DFT results

Q: What does r²SCAN molecular dynamics give for a recoiling S atom in MoS2 (2H polytype, bonded to 3 Mo, 150-atom cell at 0 K, at r2SCAN+rVV10's lattice, kicked along [-1 0.04 0.96 0.42], 4° from pointing at a bonded neighbour, on a line that passes 0.2 Å from the Mo atom 2.4 Å ahead)?
A: The maximum displacement of the primary knock-on atom after a recoil of 6.91 eV is 0.75 Å, the maximum displacement of the primary knock-on atom after a recoil of 11.9 eV is 1.42 Å, the maximum displacement of the primary knock-on atom after a recoil of 17.2 eV is 2.10 Å, the maximum displacement of the primary knock-on atom after a recoil of 20.6 eV is 2.55 Å, the maximum displacement of the primary knock-on atom after a recoil of 22.6 eV is 2.74 Å and the maximum displacement of the primary knock-on atom after a recoil of 24.8 eV is 6.22 Å.